Relaxed structures from a DFT study of interstitial H near the interface of amorphous ZrO2 on amorphous Al2O3

They can include metastable forms and reference structures, such as a clean host or a free molecule. Learned potentials proposed many of the starting structures, and made any amorphous part.

A periodic cell (Al52HO158Zr40, charge +1), relaxed in r2SCAN:
251
Lattice="11 0 0 0 11 0 0 0 23.5601" pbc="T T T"
O 0.715 4.495 0.118
Al 3.294 7.13 0.067
Zr 0.033 6.55 0.154
Zr 4.625 2.249 0.44
Zr 1.143 9.453 0.382
O 9.632 3.074 0.496
O 3.738 5.396 0.525
O 7.128 7.255 0.47
O 2.338 0.139 0.572
Zr 8.134 1.793 0.849
Zr 4.508 9.962 1.036
O 10.132 8.281 1.059
Zr 8.063 8.904 1.084
O 1.713 7.543 1.232
O 4.403 7.756 1.393
O 8.619 10.936 1.419
O 7.444 4.97 1.581
O 0.874 1.932 1.659
O 6.334 9.808 1.766
Zr 5.35 5.77 1.874
O 4.351 1.068 2.001
O 5.001 3.66 2.001
O 10.237 5.854 2.102
Zr 0.013 3.795 2.152
O 0.805 9.78 2.397
O 6.968 1.608 2.605
O 3.369 9.859 2.703
Zr 2.103 0.582 2.767
O 1.627 4.31 3.06
Zr 10.66 8.028 3.072
O 8.516 8.932 3.127
Zr 2.989 7.92 3.236
Zr 8.288 5.329 3.395
O 3.951 6.131 3.365
O 6.662 6.699 3.354
Zr 7.425 10.769 3.466
Zr 5.184 2.379 3.601
O 9.491 3.58 3.554
O 1.278 7.031 3.877
O 3.302 1.59 4.121
O 9.076 0.722 4.213
O 6.943 3.918 4.217
O 9.395 6.937 4.396
O 0.988 0.733 4.467
O 6.055 9.558 4.461
Zr 2.646 5.008 4.607
O 4.397 3.914 4.689
Zr 7.455 7.936 4.876
Zr 8.358 2.496 5.026
O 10.919 8.944 4.972
O 3.431 8.38 5.149
O 6.485 1.432 5.15
Zr 10.419 10.821 5.527
O 1.805 3.408 5.643
O 8.479 9.647 5.65
O 7.507 5.976 5.707
Zr 2.34 1.417 5.976
Zr 5.806 4.758 5.981
Zr 10.861 7.147 6.099
Zr 4.766 9.445 6.148
O 1.567 5.93 6.168
O 4.154 0.416 6.283
O 10.043 1.974 6.283
O 10.162 5.164 6.295
O 4.133 5.908 6.446
O 7.697 3.45 6.719
O 6.496 8.31 6.665
O 1.306 10.864 6.784
O 4.845 3.257 7.182
Zr 0.718 4.129 7.21
Zr 5.757 1.424 7.416
O 1.084 8.095 7.467
O 7.787 0.811 7.633
Zr 8.469 5.236 7.551
Zr 7.81 9.699 7.579
O 9.928 10.461 7.582
Zr 2.857 6.909 7.68
O 9.364 7.319 7.662
O 1.558 2.333 7.91
O 5.821 10.367 7.93
O 6.403 5.305 7.973
O 3.747 8.75 7.97
Zr 9.548 1.627 8.254
O 9.99 3.747 8.442
Zr 0.747 9.878 8.458
O 1.509 5.467 8.553
O 3.976 1.015 8.873
Zr 5.072 4.228 9.023
O 6.171 2.433 9.212
O 4.075 6.074 9.428
O 0.002 0.755 9.524
O 8.393 9.296 9.498
Zr 4.309 10.06 9.535
O 8.576 5.591 9.587
Zr 2.243 1.786 9.77
O 3.186 3.665 9.768
O 2.191 10.436 9.837
Zr 9.465 7.454 9.92
O 8.918 2.18 10.134
O 0.052 8.731 10.059
O 5.784 8.506 10.165
O 2.279 7.424 10.307
Zr 2.103 5.349 10.497
Zr 9.581 4.064 10.634
O 0.79 3.732 10.654
O 5.829 10.969 10.683
Zr 5.631 1.908 11.096
O 5.576 4.066 11.067
O 10.639 6.088 11.112
Zr 4.475 7.283 11.086
Zr 7.28 9.628 11.186
O 3.704 1.635 11.43
Zr 10.182 0.851 11.457
O 3.679 9.134 11.472
O 8.445 7.861 11.605
Zr 1.563 8.969 11.57
O 1.283 1.448 11.754
O 8.216 0.347 11.949
O 8.22 4.473 12.178
O 3.245 5.934 12.224
O 6.158 6.568 12.235
O 10.159 2.722 12.291
Al 6.49 4.832 12.302
O 10.94 10.117 12.312
Al 0.868 3.177 12.37
Al 2.74 1.236 12.881
O 6.488 2.138 12.93
Al 10.768 6.302 12.886
O 1.137 7.48 13.044
Al 7.548 7.361 13.118
O 0.673 4.795 13.216
O 6.944 9.11 13.167
O 2.114 10.487 13.407
Al 8.12 1.36 13.519
O 2.22 2.908 13.542
O 9.091 6.336 13.707
O 4.271 0.651 13.757
Al 2.736 6.627 13.813
O 9.795 0.734 13.896
O 6.567 4.59 14.072
Al 8.37 4.56 14.141
Al 0.314 10.682 14.06
O 3.595 8.209 14.158
Al 5.626 1.547 14.366
Al 3.603 10.044 14.393
O 8.635 2.835 14.482
O 7.023 0.492 14.735
O 4.35 5.855 14.73
Al 1.513 4.112 14.817
Al 6.87 9.714 14.824
O 6.765 7.324 14.911
O 0.847 1.211 15.064
Al 10.21 2.125 15.101
Al 4.928 7.514 15.192
Al 5.36 4.579 15.342
O 1.904 5.866 15.25
O 10.824 9.656 15.418
O 10.835 3.824 15.495
O 5.21 9.579 15.463
O 5.186 2.733 15.627
O 8.233 9.173 15.802
O 3.134 10.867 15.921
O 8.393 5.199 15.967
Al 2.207 1.376 16.144
O 2.414 3.229 16.146
Al 8.2 7.293 16.072
O 9.973 7.056 16.374
O 9.634 1.226 16.527
Al 9.305 10.427 16.512
Al 10.205 5.156 16.606
Al 0.018 8.446 16.686
O 4.37 7.5 16.864
Al 2.165 6.266 16.989
O 5.829 4.885 17.077
Al 4.38 10.184 17.115
Al 5.413 2.377 17.41
O 1.582 7.929 17.37
Al 7.617 4.615 17.508
O 7.152 2.794 17.552
O 0.672 5.467 17.55
O 7.391 7.171 17.687
Al 8.478 1.662 17.753
O 10.256 9.651 17.816
O 7.951 10.991 17.776
O 4.862 0.788 17.909
O 2.296 1.549 17.893
Al 2.47 3.473 17.932
O 3.169 5.248 18.029
Al 5.667 7.655 18.011
O 9.522 4.309 18.073
O 5.642 9.388 18.195
O 2.998 10.047 18.32
H 1.121 1.09 18.575
O 4.288 3.209 18.582
Al 4.859 5.021 18.631
Al 2.127 8.694 18.894
Al 6.989 10.191 18.98
Al 3.36 0.582 19.169
O 1.194 3.601 19.183
O 7.603 5.102 19.246
O 9.038 2.069 19.33
Al 0.123 5.094 19.258
O 0.536 0.864 19.395
O 5.313 6.609 19.358
Al 10.6 10.371 19.384
Al 8.049 6.921 19.452
O 9.794 6.803 19.634
Al 8.795 3.833 19.785
O 7.758 8.811 19.757
O 0.674 9.069 19.855
O 1.159 6.286 20.137
O 3.053 7.959 20.171
O 6.765 0.405 20.312
O 2.786 1.874 20.356
Al 1.052 2.312 20.377
O 5.32 4.428 20.422
Al 3.949 3.197 20.58
Al 0.034 7.583 20.595
O 3.973 10.611 20.631
O 9.474 10.818 20.619
O 10.247 4.252 20.727
Al 8.281 1.302 20.764
Al 2.711 6.322 20.996
O 7.863 3.069 21.125
Al 5.725 6.059 21.165
O 7.298 6.901 21.167
O 2.944 4.496 21.317
Al 4.031 8.869 21.37
Al 5.381 0.264 21.491
Al 7.301 8.625 21.469
O 5.071 2.212 21.569
O 5.73 9.32 21.776
Al 6.369 3.451 21.867
O 4.329 6.933 21.91
O 0.462 2.383 22.056
O 0.07 8.068 22.297
Al 9.525 10.633 22.371
O 8.439 0.998 22.526
Al 10.331 3.842 22.536
O 6.349 5.062 22.601
O 1.951 6.34 22.636
O 8.453 9.265 22.621
O 9.407 5.491 22.935
O 3.14 8.932 23.007
Al 2.475 4.539 23.1
O 0.077 10.964 23.081
O 5.115 0.354 23.239
O 2.751 2.759 23.401
Al 1.265 1.514 23.49
O 6.567 2.689 23.517
Al 7.737 5.693 23.509

A periodic cell (Al52HO158Zr40, charge +1), relaxed in r2SCAN:
251
Lattice="11 0 0 0 11 0 0 0 23.5601" pbc="T T T"
O 0.686 4.496 0.141
Al 3.25 7.111 0.097
Zr 0.01 6.545 0.174
Zr 4.59 2.224 0.418
Zr 1.097 9.45 0.388
O 9.574 3.086 0.529
O 3.708 5.383 0.534
O 7.075 7.244 0.506
O 2.293 0.134 0.579
Zr 8.091 1.779 0.827
O 10.09 8.282 1.052
Zr 8.025 8.906 1.067
Zr 4.474 9.958 1.06
O 1.661 7.527 1.259
O 4.363 7.746 1.42
O 8.595 10.926 1.382
O 7.409 4.962 1.606
O 0.828 1.927 1.677
O 6.305 9.806 1.774
Zr 5.323 5.764 1.882
O 4.323 1.046 1.991
O 4.972 3.641 1.995
O 10.203 5.857 2.12
Zr 10.988 3.795 2.172
O 0.758 9.785 2.396
O 6.942 1.588 2.589
O 3.324 9.849 2.725
Zr 2.075 0.58 2.771
O 1.604 4.313 3.07
Zr 10.619 8.038 3.066
O 8.488 8.929 3.118
Zr 2.955 7.91 3.263
Zr 8.266 5.326 3.412
O 3.919 6.12 3.374
O 6.626 6.689 3.377
Zr 7.41 10.763 3.482
Zr 5.171 2.367 3.586
O 9.481 3.594 3.585
O 1.23 7.048 3.912
O 3.287 1.585 4.114
O 9.075 0.731 4.187
O 6.925 3.901 4.219
O 9.369 6.946 4.402
O 0.976 0.734 4.472
O 6.028 9.543 4.457
Zr 2.646 4.981 4.615
O 4.391 3.893 4.695
Zr 7.437 7.93 4.875
Zr 8.35 2.491 5.028
O 10.883 8.955 4.971
O 6.49 1.408 5.14
O 3.411 8.36 5.175
Zr 10.401 10.83 5.52
O 1.791 3.39 5.644
O 8.437 9.685 5.629
O 7.504 5.959 5.702
Zr 2.341 1.407 5.978
Zr 5.802 4.745 5.982
Zr 10.877 7.143 6.072
Zr 4.761 9.439 6.148
O 1.574 5.915 6.164
O 4.157 0.41 6.271
O 10.032 1.962 6.285
O 10.166 5.169 6.295
O 4.137 5.898 6.44
O 7.694 3.442 6.722
O 6.493 8.299 6.666
O 1.306 10.859 6.778
O 4.845 3.249 7.189
Zr 0.717 4.125 7.211
Zr 5.759 1.416 7.416
Zr 8.47 5.24 7.544
O 1.083 8.088 7.454
O 7.785 0.803 7.646
O 9.35 7.333 7.648
Zr 7.811 9.688 7.575
O 9.925 10.451 7.572
Zr 2.863 6.907 7.668
O 1.561 2.329 7.915
O 5.821 10.359 7.92
O 6.406 5.297 7.975
O 3.75 8.746 7.973
Zr 9.543 1.621 8.257
O 9.991 3.742 8.435
Zr 0.746 9.874 8.447
O 1.524 5.459 8.544
O 3.973 1.006 8.85
Zr 5.084 4.214 9.029
O 6.172 2.418 9.216
O 4.085 6.065 9.415
O 10.995 0.744 9.523
O 8.404 9.306 9.499
Zr 4.317 10.062 9.531
O 8.588 5.595 9.58
Zr 2.264 1.783 9.764
O 3.201 3.657 9.789
O 2.194 10.433 9.831
Zr 9.469 7.462 9.906
O 8.927 2.187 10.141
O 5.805 8.509 10.149
O 0.06 8.728 10.05
O 2.291 7.429 10.282
Zr 2.111 5.358 10.487
O 0.796 3.74 10.643
Zr 9.604 4.071 10.622
O 5.846 10.969 10.668
Zr 5.673 1.904 11.12
O 5.617 4.062 11.07
O 10.655 6.093 11.094
Zr 4.498 7.281 11.057
Zr 7.292 9.63 11.189
O 3.747 1.603 11.433
Zr 10.188 0.861 11.457
Zr 1.58 8.98 11.547
O 3.698 9.13 11.454
O 8.465 7.866 11.604
O 1.31 1.458 11.742
O 8.218 0.359 11.946
O 8.265 4.49 12.171
O 3.264 5.941 12.197
O 6.182 6.584 12.215
O 10.186 2.725 12.298
Al 6.535 4.854 12.286
O 10.955 10.126 12.299
Al 0.891 3.182 12.356
Al 2.762 1.24 12.878
Al 10.781 6.319 12.863
O 6.494 2.129 12.964
O 1.149 7.488 13.017
Al 7.564 7.373 13.121
O 0.697 4.813 13.199
O 6.966 9.119 13.176
O 2.129 10.491 13.394
Al 8.117 1.342 13.536
O 2.25 2.928 13.524
O 9.124 6.359 13.714
O 4.255 0.671 13.829
Al 2.747 6.644 13.768
O 9.796 0.719 13.903
Al 0.328 10.681 14.046
O 6.631 4.645 14.053
Al 8.419 4.567 14.132
O 3.568 8.222 14.143
Al 5.636 1.549 14.419
Al 3.59 10.044 14.42
O 8.652 2.834 14.478
O 7.03 0.47 14.749
O 4.393 5.89 14.671
Al 1.542 4.145 14.779
O 6.78 7.34 14.919
Al 6.873 9.691 14.853
O 0.868 1.233 15.017
Al 10.225 2.126 15.08
O 1.971 5.889 15.23
Al 4.924 7.555 15.162
Al 5.403 4.627 15.299
O 10.856 9.65 15.409
O 10.861 3.833 15.473
O 5.189 9.507 15.465
O 5.207 2.835 15.564
O 8.272 9.16 15.812
O 8.457 5.22 15.963
O 3.066 10.842 15.951
Al 2.237 1.419 16.08
O 2.417 3.258 16.133
Al 8.239 7.283 16.071
O 10.035 7.046 16.441
O 9.682 1.232 16.532
Al 9.34 10.427 16.521
Al 10.295 5.17 16.606
Al 0.067 8.463 16.693
O 4.252 7.374 16.838
Al 2.457 6.377 16.924
O 5.845 4.902 17.053
Al 4.342 10.312 17.167
Al 5.469 2.452 17.347
O 1.616 7.911 17.371
O 5.175 0.79 17.467
O 7.243 2.854 17.504
Al 7.634 4.663 17.475
O 0.883 5.315 17.495
Al 8.486 1.647 17.734
O 7.354 7.155 17.651
Al 2.117 3.808 17.829
O 10.339 9.698 17.822
O 7.989 10.969 17.768
O 2.098 1.581 17.856
Al 5.6 7.611 17.983
H 1.192 1.366 18.14
O 9.609 4.409 18.119
O 3.229 5.247 18.087
O 5.534 9.344 18.184
O 2.941 10.111 18.402
O 4.41 3.158 18.619
Al 4.923 4.949 18.661
Al 2.124 8.66 18.897
Al 6.91 10.196 18.896
O 1.039 3.559 19.219
O 7.589 5.096 19.217
O 9.097 2.047 19.312
Al 0.02 5.099 19.286
O 5.32 6.582 19.35
Al 8.004 6.929 19.435
Al 10.638 10.351 19.441
Al 2.671 0.416 19.587
O 9.761 6.793 19.627
O 0.812 0.63 19.734
O 7.697 8.815 19.687
Al 8.752 3.811 19.781
O 0.666 8.989 19.856
O 1.115 6.24 20.147
O 3.046 7.907 20.157
O 6.671 0.387 20.256
O 2.711 1.964 20.434
Al 0.969 2.31 20.45
Al 3.956 3.185 20.497
O 5.32 4.44 20.473
Al 0.002 7.543 20.614
O 9.414 10.785 20.587
Al 8.213 1.268 20.713
O 10.153 4.256 20.779
O 3.713 10.585 20.816
O 7.75 3.014 21.023
Al 2.684 6.28 20.993
Al 5.71 6.074 21.191
O 7.273 6.928 21.156
O 2.94 4.485 21.308
Al 7.251 8.665 21.401
Al 3.963 8.817 21.416
Al 5.264 0.258 21.456
O 5.016 2.192 21.565
O 5.66 9.333 21.674
Al 6.315 3.45 21.849
O 4.304 6.934 21.933
O 0.389 2.402 22.117
O 0.034 8.05 22.305
Al 9.478 10.636 22.353
O 8.409 1.016 22.484
Al 10.282 3.853 22.579
O 6.355 5.062 22.606
O 1.924 6.327 22.637
O 8.382 9.277 22.595
O 9.373 5.501 22.97
Al 2.451 4.522 23.093
O 3.091 8.9 23.05
O 0.036 10.95 23.068
O 5.086 0.323 23.229
O 2.709 2.749 23.421
Al 1.222 1.514 23.511
O 6.528 2.686 23.498
Al 7.71 5.692 23.545

A periodic cell (Al52HO158Zr40, net moment 1 μB), relaxed in r2SCAN:
251
Lattice="11 0 0 0 11 0 0 0 23.5601" pbc="T T T"
O 0.686 4.513 0.108
Zr 0.01 6.58 0.144
Al 3.249 7.143 0.11
O 6.985 7.277 0.386
Zr 1.109 9.479 0.41
Zr 4.602 2.245 0.454
O 9.595 3.092 0.505
O 2.308 0.167 0.585
O 3.701 5.419 0.556
Zr 8.133 1.764 0.845
O 10.153 8.354 0.998
Zr 4.485 9.968 1.079
Zr 8.04 8.803 1.152
O 1.679 7.548 1.262
O 4.36 7.776 1.432
O 7.397 5.025 1.539
O 8.57 10.919 1.453
O 0.824 1.936 1.653
O 6.302 9.797 1.788
Zr 5.33 5.813 1.891
O 4.368 1.065 2.02
O 4.979 3.68 1.996
Zr 10.989 3.81 2.142
O 10.261 5.856 2.089
O 0.766 9.823 2.396
O 6.987 1.673 2.619
O 3.321 9.873 2.735
Zr 2.068 0.603 2.768
O 1.633 4.295 3.037
Zr 10.547 8.036 3.041
O 8.524 9.037 3.203
Zr 8.327 5.418 3.301
Zr 2.908 7.937 3.268
O 3.909 6.167 3.384
O 6.646 6.759 3.354
Zr 7.398 10.801 3.431
O 9.481 3.612 3.538
Zr 5.18 2.423 3.606
O 1.209 7.021 3.944
O 3.286 1.621 4.114
O 6.931 3.991 4.204
O 9.026 0.741 4.269
O 9.377 6.961 4.428
O 0.967 0.757 4.469
O 6.058 9.605 4.5
Zr 2.627 5 4.578
O 4.387 3.943 4.709
Zr 7.449 7.964 4.904
Zr 8.342 2.561 4.997
O 10.933 8.974 4.965
O 6.443 1.519 5.175
O 3.404 8.402 5.171
Zr 10.404 10.823 5.521
O 1.775 3.409 5.623
O 8.509 9.611 5.715
O 7.484 6.035 5.771
Zr 2.336 1.435 5.964
Zr 5.828 4.776 5.99
Zr 10.937 7.157 6.032
O 1.616 5.918 6.183
Zr 4.756 9.461 6.155
O 4.152 0.433 6.283
O 10.063 2.025 6.278
O 10.187 5.197 6.296
O 4.188 5.951 6.486
O 7.713 3.489 6.708
O 6.48 8.339 6.693
O 1.324 10.873 6.776
O 4.841 3.273 7.201
Zr 0.725 4.138 7.202
Zr 5.762 1.44 7.392
O 1.101 8.094 7.458
O 7.794 0.823 7.602
Zr 8.487 5.285 7.551
Zr 7.812 9.708 7.597
O 9.949 10.491 7.59
Zr 2.889 6.906 7.693
O 9.381 7.328 7.697
O 1.605 2.358 7.91
O 5.822 10.394 7.942
O 6.43 5.288 8.02
O 3.753 8.764 7.992
Zr 9.552 1.642 8.212
O 10.008 3.761 8.442
Zr 0.777 9.881 8.434
O 1.54 5.457 8.562
O 3.975 1.014 8.871
Zr 5.094 4.212 9.036
O 6.179 2.416 9.22
O 4.098 6.064 9.438
O 0.043 0.785 9.489
O 8.443 9.325 9.511
Zr 4.334 10.072 9.54
O 8.603 5.591 9.605
Zr 2.28 1.788 9.761
O 3.199 3.661 9.832
O 2.209 10.423 9.846
Zr 9.509 7.459 9.895
O 8.936 2.173 10.117
O 0.085 8.746 10.059
O 5.818 8.503 10.157
O 2.309 7.425 10.304
Zr 2.103 5.348 10.506
Zr 9.609 4.055 10.607
O 0.777 3.73 10.669
O 5.87 10.968 10.688
Zr 5.7 1.906 11.138
O 5.628 4.054 11.086
O 10.689 6.083 11.087
Zr 4.504 7.275 11.075
Zr 7.313 9.621 11.177
Zr 10.216 0.833 11.383
O 3.779 1.605 11.462
Zr 1.602 8.965 11.549
O 3.72 9.127 11.471
O 8.491 7.856 11.594
O 1.323 1.447 11.73
O 8.271 0.338 11.957
O 8.277 4.451 12.169
O 3.269 5.918 12.218
O 6.204 6.584 12.213
O 10.17 2.63 12.311
Al 6.555 4.856 12.279
O 10.958 10.121 12.308
Al 0.86 3.151 12.374
Al 2.784 1.253 12.887
Al 10.793 6.285 12.863
O 6.503 2.076 12.996
O 1.16 7.448 13.015
Al 7.596 7.361 13.104
O 0.639 4.757 13.231
O 7.006 9.11 13.157
O 2.162 10.515 13.33
Al 8.147 1.295 13.546
O 2.198 2.884 13.553
O 9.126 6.329 13.697
Al 2.756 6.607 13.808
O 4.229 0.698 13.92
O 6.651 4.676 14.045
Al 0.375 10.703 13.995
O 9.776 0.593 14.057
Al 8.431 4.536 14.116
O 3.558 8.207 14.133
Al 3.606 10.021 14.371
Al 5.652 1.528 14.491
O 8.671 2.8 14.475
O 4.397 5.921 14.696
O 7.06 0.442 14.775
Al 1.514 4.056 14.84
Al 6.89 9.664 14.824
O 6.802 7.399 14.928
O 0.844 1.15 15.122
Al 10.207 2.068 15.158
O 1.946 5.801 15.248
Al 4.912 7.583 15.196
Al 5.434 4.678 15.304
O 0.539 9.416 15.326
O 5.201 9.515 15.407
O 5.248 2.909 15.536
O 10.83 3.783 15.521
H 1.426 9.735 15.664
O 8.338 9.213 15.799
O 2.917 10.613 15.926
O 8.409 5.216 15.976
Al 8.205 7.282 16.095
Al 2.226 1.292 16.211
O 2.394 3.152 16.164
O 9.971 7.075 16.372
O 9.565 1.248 16.606
Al 10.199 5.121 16.613
Al 0.035 8.402 16.746
Al 9.05 10.528 16.714
O 4.352 7.496 16.871
Al 2.174 6.194 16.994
O 5.122 0.772 17.104
O 5.851 4.96 17.065
Al 4.33 10.225 17.117
Al 5.427 2.419 17.282
O 1.607 7.865 17.375
Al 7.613 4.647 17.521
O 0.646 5.466 17.549
O 7.155 2.856 17.585
O 7.376 7.224 17.694
O 10.316 9.77 17.697
Al 8.462 1.749 17.847
O 7.891 0.058 17.937
O 2.448 1.494 17.923
Al 2.511 3.341 17.962
O 3.158 5.172 18.048
Al 5.635 7.678 18.029
O 9.498 4.283 18.082
O 5.575 9.421 18.227
O 2.988 10.04 18.384
O 4.36 3.153 18.545
Al 4.867 4.996 18.621
Al 2.146 8.629 18.878
O 1.123 3.517 19.126
Al 6.896 10.191 19.075
Al 0.124 5.032 19.245
O 7.588 5.123 19.254
Al 2.667 0.475 19.444
O 9.123 2.064 19.4
O 5.295 6.606 19.357
Al 10.662 10.377 19.397
Al 7.997 6.935 19.482
O 9.738 6.801 19.604
O 0.837 0.604 19.739
O 0.62 8.951 19.729
Al 8.769 3.852 19.816
O 7.671 8.796 19.799
O 1.128 6.227 20.143
O 3.014 7.926 20.195
O 6.661 0.45 20.334
O 2.721 1.99 20.443
Al 0.965 2.281 20.389
O 5.288 4.428 20.402
Al 3.932 3.216 20.595
Al 10.992 7.529 20.564
O 9.416 10.752 20.563
O 10.222 4.267 20.739
Al 8.244 1.278 20.777
O 3.72 10.625 20.76
Al 2.674 6.31 21.025
O 7.801 3.048 21.09
Al 5.669 6.051 21.173
O 7.255 6.879 21.202
O 2.941 4.522 21.351
Al 3.941 8.866 21.412
Al 5.228 0.281 21.481
Al 7.218 8.604 21.532
O 5.014 2.225 21.608
O 5.643 9.35 21.679
Al 6.338 3.423 21.887
O 4.297 6.942 21.935
O 0.403 2.407 22.08
O 0.019 8.056 22.241
Al 9.502 10.568 22.337
O 8.464 0.978 22.511
Al 10.307 3.861 22.557
O 6.292 5.033 22.589
O 1.919 6.363 22.656
O 8.382 9.254 22.655
O 9.363 5.512 22.938
O 0.05 10.948 23.049
Al 2.454 4.548 23.127
O 3.097 8.928 23.051
O 5.065 0.338 23.242
O 2.724 2.774 23.435
Al 1.232 1.527 23.486
O 6.557 2.655 23.521
Al 7.673 5.729 23.46
